DFT results

Within HSE06 hybrid DFT, diffusion of interstitial Ar in sinoite (Si2N2O) (path: the lowest for long-range travel along one line, charge 0) (remark: not checked against measurements) is found to have a lowest principal value of the saddle's elastic dipole less the ground state's orientation average (positive if it expands the crystal) of -4.4 eV, a middle principal value of the saddle's elastic dipole less the ground state's orientation average (positive if it expands the crystal) of 0.7 eV and a highest principal value of the saddle's elastic dipole less the ground state's orientation average (positive if it expands the crystal) of 6.3 eV.

Within RPBE + harmonic transition-state theory on rescaled r2SCAN geometries and vibrations, diffusion of interstitial Br in Si2 Ti1 in Cmcm, #63 (at rest Br takes a site of Si and pushes that atom out, in the slowest direction, along [010]) (remark: not checked against measurements; the lowest interstitial has a host atom off its site, which may take a high barrier to reach; the small cell strains the saddle, raising its energy; the barrier for three-dimensional diffusion is at rougher settings; one hop wasn't confirmed by a DFT saddle, so a barrier may be higher; a lower path may have been missed; most of the impurity would be trapped at vacancies, so a measured diffusivity would be lower; reaching this path from the most stable site may cost more) is found to have a log10 of the diffusivity in m²/s (100 °C) of -32.0, a log10 of the diffusivity in m²/s (400 °C) of -20.8, a log10 of the diffusivity in m²/s (800 °C) of -15.7, an activation energy of diffusion (Arrhenius slope at 400 °C) of 1.86 eV and a log10 of the diffusion prefactor D0 in m²/s (400 °C) of -6.9.